DFT results

Within HSE06, a Mg dopant on an Al site paired with an O-site vacancy ($\mathrm{Mg_{Al}}$–$\mathrm{V_{O}}$) in theta-alumina (charge 0, spin 1/2, on the O site with 3 Al at a mean 1.83 Å and the Al site with 6 O at a mean 1.93 Å, about C1 symmetry, nucleus: O with 3 Al at 1.77 to 1.85 Å, 3.42 Å from the atom with the most spin) (remark: this charge is never the stable one) is found to have a site-projected net spin of p character (PAW sphere) of 0.012 electrons.
A Mg dopant on a Ga site paired with a Zn dopant on a Ga site ($\mathrm{Mg_{Ga}}$–$\mathrm{Zn_{Ga}}$) in β-gallium oxide (charge -1, spin 1/2, on the Ga site with 4 O at a mean 1.84 Å and the Ga site with 6 O at a mean 2.00 Å, about C1 symmetry, nucleus: O with 3 Ga at 1.86 to 1.99 Å, 2.53 Å from the atom with the most spin) was studied in HSE06, where its site-projected net spin of p character (PAW sphere) equals 0.110 electrons.